Compound, System, Functional, Lu-F distance (center to ligand) [Å], F-Lu-F angle [degrees]
gaseous LuF3, name: lutetium trifluoride, ωB97X-D3(BJ), 1.969, 120